Calculations on LiB9 [#194] with PBE yield a mass per unit volume of 2.32 g/cm3, a ΔE vs. competing phases of 315 meV/atom, an atomization energy per atom of 5.59 eV/atom and an electronic DOS g(EF) of 0.18 per eV per atom. Calculations on Be8SiAs4 [#119] with r²SCAN yield a magnetization M of 0.00 Bohr magnetons per atom. Calculations on NiPtO2(OH)2 [#43] with r2SCAN+U yield a magnetization M of 0.00 Bohr magnetons per atom. With PBE, we obtain for IrBe2 [#139] a mass per unit volume of 11.44 g/cm3, an atomization energy per atom of 5.46 eV/atom and an electronic DOS g(EF) of 0.20 per eV per atom. With PBE, we obtain for Ti7Rh9 [#221] an atomic volume of 14.9 Å³ per atom. Calculations on Fe3Ir2 [#164] with r²SCAN yield a mass per unit volume of 13.92 g/cm3, a ΔE vs. competing phases of 139 meV/atom, an atomization energy per atom of 5.70 eV/atom and an electronic DOS g(EF) of 0.95 per eV per atom. Calculations on Fe5O8 [#216] with r²SCAN yield an atomic volume of 11.1 Å³ per atom. Calculations on KBa4Nb3O12 [#229] (spin-paired calculation) with r²SCAN yield a mass per unit volume of 5.84 g/cm3 and an atomization energy per atom of 6.10 eV/atom. With r2SCAN+U, we obtain for Cr3TiO6 [#1] a largest atom-resolved magnetic moment of 2.41 Bohr magnetons, a magnetic polarization J of 0.23 T and a FM stabilisation energy against the most favourable competing order of -33 meV per magnetic atom. Calculations on NaCo3CrS5 [#8] with r²SCAN yield an atomic volume of 17.9 Å³ per atom. With r²SCAN, we obtain for Ti3ZnGa4Al2 [#65] a G-modulus of 76 GPa and a Young's modulus E of 188 GPa. With HSE06, we obtain for NiFeF5 [#2] a calculated lowest direct bandgap of 4.67 eV. Calculations on Sm2SbN [#129] with r²SCAN yield a formation energy of -1.55 eV/atom. Calculations on 3R-NbS2 [R3m] with r2SCAN+D4 (remark: the magnetic order is undecided) yield a largest atom-resolved magnetic moment of 0.45 Bohr magnetons and an abs((N_↑ − N_↓)/(N_↑ + N_↓)) at EF of 75 %. With r2SCAN+rVV10, we obtain for sodium hexachlorotitanate (Na2TiCl6) [#148] a magnetization M of 0.00 Bohr magnetons per atom. Calculations on Rb3Np4O13 [#63] with r²SCAN yield a formation energy of -2.79 eV/atom. Calculations on Mn5Rh7Te2 [R-3m] with r2SCAN with spin-orbit coupling in second variation yield a magnetic anisotropy energy density K calculated with the r²SCAN functional of 0.30 MJ/m³, a magnetic anisotropy energy (MAE) per magnetic atom calculated with the r²SCAN functional of 0.033 meV and a r2SCAN orbital moment on the atom with the largest magnetic moment of 0.010 Bohr magnetons. With r²SCAN, we obtain for LuSbO3 [#62] a formation energy of -2.53 eV/atom. Calculations on CaMg3Mn4O12 [#204] with r2SCAN+U yield a formation energy of -2.36 eV/atom. Calculations on NaMgAs [#129] with PBE yield a mass per unit volume of 2.89 g/cm3, a ΔE vs. competing phases of -89 meV/atom and an atomization energy per atom of 2.49 eV/atom. With a test of r2SCAN+U's magnetic order (no splitting calculated), we obtain for iron(II) aluminate (FeAl2O4) [#141] a mean AM spin splitting at the HSE06 level of 0.000 eV. With HSE06, we obtain for AgTaSe3 [#62] a calculated E_gap of 0.58 eV. With r²SCAN, we obtain for Lu5Os3Ir8B2 [#12] (spin-paired calculation) a calculated E_gap of 0.00 eV. With HSE06, we obtain for KBS2O8 [P-4] a calculated E_gap of 7.64 eV.